DFT results

crystal & symmetry & case & theory & remark & ideal cleavage strength (rigid separation, estimated at the opening where the r2SCAN stress peaks) [GPa] \\
\hline
aluminum arsenide & F$\bar{4}$3m & cleavage along the (111) plane, fracture surfaces ending in Al and As layers respectively, originally 2.46 Å apart & PBEsol on rescaled r2SCAN geometries & not checked against measurements & 17.6 \\